formula; symmetry; functional; atomic volume [Å³/atom]
intermetallic Co7Ni3; Amm2; DFT (r2SCAN); 10.7